We ran hybrid DFT (HSE06) on triclinic La2B4O9 (space group P-1, triclinic) and found that its computed band gap is 6.9 eV.